With revPBE, we obtain for tungsten molybdenum silicide (W2MoSi6) (space group C2/m) a DOS near E_F (about ±0.2 eV) of 0.089 states/eV per atom. With DFT-PBEsol, we obtain for a (111) film of tantalum (about 13 Å thick) a DOS near E_F (about ±0.2 eV) of 1.294 states/eV per atom. Calculations on Si3C2Ge (space group Imm2) with DFT-r2SCAN yield a DOS near E_F (about ±0.2 eV) of 0.126 states/eV per atom. With DFT-PBE, we obtain for Ta2GeTe (space group Imm2) a DOS near E_F (about ±0.2 eV) of 0.236 states/eV per atom and an avg. Fermi velocity v_F of 3.772 10⁵ m/s.